Computed values

- low-density amorphous InGaZnO$_{4}$ (5.53 g/cm³), O atom (of a hydroxyl; neighbours Ga at 1.95 Å (which has 4 O), Zn at 1.98 Å (4 O); H at 1.002 Å; 1.0 Å from the defect) at interstitial H (charge +1; as a hydroxyl; nearest metals Ga at 2.3 Å, Zn at 2.3 Å, Zn at 2.7 Å, Ga at 2.8 Å and In at 3.0 Å): r²SCAN with a full core hole (remark: such values missed their lab check; a learned potential made the glass) O K-edge NEXAFS onset shift referenced to the same atom without the defect 1.02 eV, O K-edge XAS centroid shift vs. the same atom in the defect-free structure 0.81 eV